Calculated properties

compound & space group & case & expt. & theory & remark & result \\
\hline
Na2TaNbO4 & Pmma & - & - & r²SCAN & - & bulk elastic modulus 166 GPa \\
Tl3PbNbO5 & Cm & (1 0 1) facet & - & r²SCAN & - & surface energy σ 0.4 J m⁻² \\
Ba4Al6O13 & I-43m & - & - & an optimally tuned hybrid with spin-orbit coupling & - & calculated VBM–CBM gap 5.8 eV \\
Si6O9N2 & R-3c & - & - & r2SCAN+rVV10 & - & bulk elastic modulus 65 GPa \\
Ca2InGa2GeSi2O12F & P21/m & - & - & r²SCAN & - & ρ 4.52 g/cc; formation energy ΔE_cp relative to the most competing phases 34 meV/atom; atomisation energy per atom 5.53 eV atom⁻¹ \\
Be2PN3 & Cmc21 & temperature: 300 & - & r2SCAN+rVV10 & - & κ_L along the highest-κ direction at 300 K (r2SCAN, BTE) 144.86 W/m·K; direction-averaged phonon thermal conductivity of the isotopically pure crystal at 300 K from the Boltzmann transport equation with r2SCAN 122.57 W/m·K; 4ph scattering rate Γ_4ph normalised by the total rate for heat-carrying modes at 300 K (BTE with r2SCAN force constants) 2.7 %; Λ_50 at 300 K (phonon BTE, r2SCAN) 142.9 nm; r2SCAN-BTE κ_l ∥ a at 300 K 102.29 W/m·K; κ_L along b at 300 K (r2SCAN, phonon BTE) 119.88 W/m·K \\
Ta11NiSi4 & P-1 & - & - & a learned potential, harmonic, on a structure that the potential relaxed and DFT didn't & - & lowest zone-center optical phonon frequency (MLIP, imaginary shown as negative) 53 cm^-1; highest Γ-point phonon frequency without LO-TO splitting (machine-learning potential) 442 cm^-1; lowest phonon frequency at cell-doubling wavevectors from a machine-learning potential (negative if imaginary) 41 cm^-1; frequency of the most unstable phonon mode with a machine-learned interatomic potential (negative, or 0 if all modes are stable) 0 cm^-1; highest phonon wavenumber calculated with a machine-learning force field 442 cm^-1; mean phonon frequency ⟨ω⟩ (MLIP) 195 cm^-1 \\
HoOs3IrP12 & R-3 & (10-11) facet & - & r²SCAN & - & surface energy σ 1.8 J m⁻² \\
aluminum arsenate (AlAsO4) & P2/c & - & AlAsO4 (trigonal, P3121): density = 3.36 g/cm³ (293 K, X-ray density) & r²SCAN & - & ρ 5.22 g/cc; formation energy ΔE_cp relative to the most competing phases 34 meV/atom; atomisation energy per atom 5.11 eV atom⁻¹ \\
wurtzite beryllium telluride & - & - & BeTe (zincblende, F-43m): density = 5.09 g/cm³ (calculated density) & r²SCAN & - & ρ 4.99 g/cc; formation energy ΔE_cp relative to the most competing phases 6 meV/atom \\
germanium ditelluride (GeTe2) & I-42d & temperature: 300 & - & Boltzmann equation in the hybrid HSE06 & - & mean phonon thermal conductivity at 300 K from Boltzmann transport with the HSE06 hybrid functional 1.35 W/m·K; smallest eigenvalue of κ_lat (HSE06, phonon BTE, T = 300 K) 1.21 W/m·K; κ_L anisotropy (max/min) at 300 K from the HSE06 phonon BTE 1.36; HSE06 mean relative line width of the phonon modes at 300 K from the Peierls-Boltzmann equation 1.51 %; relative coherence contribution to the lattice thermal conductivity at 300 K (BTE, HSE06) 3.40 % \\
uranium disilicide (USi2) & I41/amd & - & - & r²SCAN & the magnetic order is undecided & largest site-resolved magnetic moment 2.15 μB; saturation magnetic polarisation J_s 0.00 T; spin polarization ratio at the Fermi energy (absolute value) 0.00 %; lowest energy among non-FM spin configurations, referenced to FM -2 meV per magnetic atom \\